First-principles data

| Crystal | Space group | Method | Remark | Result | experiment |
|---|---|---|---|---|---|
| Ga3RhCo2 | No. 123 | r2SCAN meta-GGA | metallic, and in good metals electrons carry most of the heat | Pugh's ductility index (B/G) 2.12; longitudinal acoustic velocity 5.72 km/s; sound velocity vT (shear mode) 3.08 km/s; average acoustic velocity 3.44 km/s; Debye temperature (ΘD) 444 K; minimum phonon thermal conductivity 1.2 W/(m K) | - |
| CuPd4Ca2Sb3 | No. 115 | r2SCAN meta-GGA | - | electric field gradient Vzz at Ca 0.39 ×10²¹ V/m²; ηQ(Ca) 0.17; abs(CQ) for Ca 0.387 MHz; highest NQR transition frequency for Ca 0.083 MHz; electric field gradient Vzz at Cu 2.33 ×10²¹ V/m²; ηQ(Cu) 0.00 | - |
| cubic pyrochlore Sc2Ge2O7 | - | r2SCAN shifted to the HSE06 gap | - | long-wavelength refractive index 1.99; electronic dielectric constant 3.96; n(589 nm) 2.02; Vd 44; absorption threshold for vertical transitions at α = 1 μm⁻¹ 5.71 eV; calculated absorption onset relative to the band gap 0.11 eV | Sc2Ge2O7 (C2/m): refractive index 1.847 |
| In3MoZr4 | No. 123 | r2SCAN meta-GGA | - | 11 component of the elastic stiffness tensor in Voigt notation 149 GPa; 12 component of the elastic stiffness tensor in Voigt notation 91.1 GPa; 13 component of the elastic stiffness tensor in Voigt notation 92.1 GPa; 33 component of the elastic stiffness tensor in Voigt notation 114 GPa; 44 component of the elastic stiffness tensor in Voigt notation 59.3 GPa; 66 component of the elastic stiffness tensor in Voigt notation 29.1 GPa | - |
| CaNa5H7 | No. 63 | r2SCAN meta-GGA | - | effective mass of electrons 0.73 m_0 | - |
| AgCuF3 | Imma | r2SCAN meta-GGA | - | atomic volume 12 Å3/atom | - |
| InCdIO6 | No. 163 | r2SCAN shifted to the HSE06 gap | - | absorption threshold for vertical transitions at α = 1 μm⁻¹ 3.42 eV; calculated absorption onset relative to the band gap 0.57 eV; absorption threshold for vertical transitions at α = 10 μm⁻¹ 4.58 eV; coefficient of direct absorption for 589 nm light 0.00 per μm; ideal solar cell efficiency for a 0.5 μm thick absorber with direct absorption only 1.6 % | - |
| RuAgCl6 | No. 148 | r2SCAN meta-GGA | - | largest local spin moment inside an integration sphere 1.64 Bohr magnetons | - |
| SnPdTi2 | No. 123 | r2SCAN meta-GGA | - | imaginary dielectric function ε2 (interband only) at 0.5 eV 34; imaginary dielectric function ε2 (interband only) at 0.75 eV 39; imaginary dielectric function ε2 (interband only) at 1 eV 32; imaginary dielectric function ε2 (interband only) at 1.25 eV 28; imaginary dielectric function ε2 (interband only) at 1.5 eV 23; imaginary dielectric function ε2 (interband only) at 2 eV 16 | - |
| Ba3OS2 | No. 15 | r2SCAN+rVV10 | - | electric field gradient Vzz at O -1.22 ×10²¹ V/m²; ηQ(O) 0.76; abs(CQ) for O 0.752 MHz; highest NQR transition frequency for O 0.207 MHz | - |
| Lu2BaS4 | No. 62 | r2SCAN+SOC | - | spin splitting ΔEVB 0.00 meV; spin-splitting coefficient αVB 0.00 eV Å; conduction band spin-splitting energy 0.00 meV; spin-splitting coefficient αCB 0.00 eV Å | - |
| In4PdMg5 | No. 123 | r2SCAN meta-GGA | - | real part of the dielectric function at 633 nm -25; imaginary part of the dielectric function at 633 nm 17 | - |
| ReCa4N5 | No. 79 | r2SCAN meta-GGA | - | electric field gradient Vzz at Ca -2.81 ×10²¹ V/m²; ηQ(Ca) 0.20; abs(CQ) for Ca 2.77 MHz; highest NQR transition frequency for Ca 0.591 MHz; electric field gradient Vzz at Re 51.8 ×10²¹ V/m²; ηQ(Re) 0.00 | - |
| CeRbTeS | No. 160 | HSE06 hybrid DFT | - | calculated smallest valence-to-conduction band separation at the same k-point 2.44 eV | - |
| IrOsGdSi2 | No. 119 | r2SCAN meta-GGA | - | average Bader volume of Gd 16.2 Å^3; average Bader volume of Os 21.5 Å^3; average Bader volume of Ir 21.8 Å^3; average Bader volume of Si 12.1 Å^3 | - |
| Ba4SrAg5 | P4/mmm | r2SCAN meta-GGA | - | imaginary dielectric function ε2 (interband only) at 3 eV 9.0; imaginary dielectric function ε2 (interband only) at 5 eV 4.1 | - |
| Sr2Ir3CuSb4 | P-4m2 | r2SCAN meta-GGA | - | Ir–Sb nearest-neighbor distance 2.63 Å; Cu–Sb nearest-neighbor distance 2.67 Å; Sr–Ir nearest-neighbor distance 3.45 Å | - |
| ZnPtNi2Sc4 | No. 166 | r2SCAN meta-GGA | - | maximum ρλ over the transport axes 15.5 ×10⁻¹⁶ Ω m² | - |
| Ca5B3N6 | Im-3m | r2SCAN meta-GGA | - | PDOS(EF) of calcium 3d orbitals per eV per atom of Ca 0.58; PDOS(EF) of boron 2p orbitals per eV per atom of B 0.26; PDOS(EF) of nitrogen 2p orbitals per eV per atom of N 0.091 | - |
| ZrSc2Sr3As6 | No. 12 | r2SCAN+rVV10 | - | Zr–As nearest-neighbor distance 2.75 Å; Sc–As nearest-neighbor distance 2.77 Å; Sr–As nearest-neighbor distance 3.09 Å | - |
| In5AgZr2 | No. 55 | r2SCAN meta-GGA | - | unscreened Drude plasma frequency ħω_p 4.44 eV; minimum Drude plasma frequency over polarization directions 4.28 eV; first (lowest) plasmon energy 12.89 eV; solar absorptance of an opaque sample 44 %; daylight transmittance of a 10 nm film 15 %; spectral width of the indefinite-permittivity range 0.00 eV | - |
| Ti2P | P-62m | r2SCAN meta-GGA | - | titanium 3d occupation number per atom 3.1; centre of gravity of the occupied Ti 3d states with respect to the Fermi energy -2.14 eV; phosphorus 3p occupation number per atom 3.9; centre of gravity of the occupied P 3p states with respect to the Fermi energy -4.69 eV | - |
| Pd5NaAs2 | No. 71 | r2SCAN meta-GGA | - | imaginary dielectric function ε2 (interband only) at 3 eV 10; imaginary dielectric function ε2 (interband only) at 5 eV 4.1 | - |
| GdUTe4 | Imm2 | r2SCAN+rVV10 | - | calculated band gap 0.0 eV | - |
| Hf3Zr6N | Cmc21 | r2SCAN meta-GGA | - | maximum ρλ over the transport axes 30.9 ×10⁻¹⁶ Ω m² | - |
| GaAuLa2 | No. 38 | r2SCAN meta-GGA | - | spectral width of the indefinite-permittivity range 0.00 eV; ⟨ε2^inter⟩ (800–2500 nm) 41 | - |
| B2 NpAs | - | r2SCAN meta-GGA | - | R(450 nm) 40 %; R(550 nm) 47 %; R(633 nm) 43 %; R(650 nm) 42 % | - |
| TiC2O6 | No. 14 | r2SCAN+SOC | - | spin splitting ΔEVB 0.00 meV; spin-splitting coefficient αVB 0.00 eV Å; conduction band spin-splitting energy 0.00 meV; spin-splitting coefficient αCB 0.00 eV Å | - |
| Li3MnTi2Se6 | P-1 | r2SCAN shifted to the HSE06 gap | - | long-wavelength refractive index 3.10; electronic dielectric constant 9.59; n(589 nm) 3.08; optical birefringence (λ → ∞) 0.556; birefringence value (Δn) at λ = 589 nm 0.168; absorption threshold for vertical transitions at α = 1 μm⁻¹ 1.42 eV | - |
| Sn4Cu2Y3 | No. 12 | r2SCAN meta-GGA | - | imaginary dielectric function ε2 (interband only) at 3 eV 14; imaginary dielectric function ε2 (interband only) at 5 eV 8.0 | - |
| Ru2SrLiO8 | No. 12 | HSE06 hybrid DFT | - | calculated bandgap Eg for a single spin orientation 3.62 eV | - |
| AgNaRbP | No. 11 | r2SCAN+SOC | - | spin splitting ΔEVB 0.00 meV; spin-splitting coefficient αVB 0.00 eV Å; conduction band spin-splitting energy 0.00 meV; spin-splitting coefficient αCB 0.00 eV Å | - |